Computed values

HISS predicts that an O vacancy with added NH near the interface of amorphous HfO2 on amorphous In2O3 (0.6 Å into the amorphous In2O3 from interface 1) (remark: one site in one model; one charge is only metastable; the glass itself may hold the carrier; includes a wider rearrangement of the stack; the same calculation in HSE06 missed its lab check) has a transition level above valence band of amorphous In2O3 (+2/+1) of 3.20 eV.